* Sc₂N [P6₃mc]: r2SCAN formation energy per atom -1.4 eV/atom
* TiAgAl [P6₃/mmc]: r2SCAN formation energy per atom -0.2 eV/atom
* Pb3MgSe4 [R-3m]: optB88-vdW (remark: doubtful: it includes the strain energy of another functional's geometry) formation energy per atom -0.7 eV/atom
* BaGa2Po4 [I422]: MS0 (remark: doubtful: it includes the strain energy of another functional's geometry) formation energy per atom -0.5 eV/atom
* Sr₃PBr₃ [Pm3̄m]: HSE06 formation energy per atom -2.0 eV/atom
* W₂VB₄ [Immm]: PBEsol formation energy per atom -0.6 eV/atom
* SrIr₃Ga₂ [P6/mmm]: HSE06 formation energy per atom -0.5 eV/atom
* AgHg₂InSe₃S [Cm]: PBEsol formation energy per atom -0.3 eV/atom
* Mn2AlPb [I4mm]: PET-OMat-S (machine-learned potential) formation energy per atom 0.1 eV/atom
* HfTa₂V₃C₆ [P4/mmm]: r2SCAN formation energy per atom -0.6 eV/atom
* ordered In₀.₈Ga₀.₂As [I4̄]: mBEEF formation energy per atom -0.4 eV/atom
* CsPbBr₃ (cesium lead tribromide) [R3̄c]: r2SCAN formation energy per atom -1.6 eV/atom